Calculated properties

Task: estimate the PBEsol ΔSCF on r2SCAN+rVV10 geometries result for a C atom (in CO; bonded to O, and to Ru of the surface) of reacted W(CO)6 (split into C5O5W (on Ru) and CO (on Ru)) on Ru(0001), with a quarter layer of O in hcp hollows (2×2) (coverage 0.99 per nm²) (remark: its lab check passed, but had no case like this; other products may be lower).
Answer: core-level C 1s binding energy (from the Fermi level, calibrated to one measured line) 285.69 eV

Task: estimate the PBEsol ΔSCF on r2SCAN+rVV10 geometries result for a C atom (bonded to 2 H, C and S) of intact adsorbed EtSH on amorphous Al2O3 surface at a coverage of 7.2 OH per nm² (adsorbate coverage of 0.90 per nm²) (remark: its lab check passed, but had no case like this; one small patch, and a learned potential made the glass; the surface is metastable, as it has a lower form).
Answer: core-level C 1s binding energy (from the vacuum level of the adsorbate-free surface, calibrated to one measured line) 291.21 eV

Task: estimate the r2SCAN ΔSCF on r2SCAN+rVV10 geometries result for a C atom (in a molecule with no bond to the surface; bonded to H and 2 C; one of 5 alike) of intact adsorbed aniline on Si(100)-(2×1) with every dimer capped by one OH and one H, the OH groups aligned on one side of the row (adsorbate coverage of 0.85 per nm²).
Answer: core-level C 1s binding energy (from the vacuum level of the adsorbate-free surface, calibrated to one measured line) 289.21 eV

Q: What does RPBE ΔSCF on r2SCAN+rVV10 geometries give for a C atom (bonded to H and 2 C, and to Ta of the surface; C-C 1.49 Å, C-surface Ta 2.32 Å) of intact adsorbed pyridine on clean, distorted cubic TaN(100) surface (adsorbate coverage of 0.65 per nm²) (remark: its lab check passed, but had no case like this; the thin slab distorts; the surface is metastable, as it has a lower form; the slab is probably too thin, so it may be 0.4 eV off)?
A: The core-level C 1s binding energy (from the Fermi level, calibrated to one measured line) is 284.27 eV.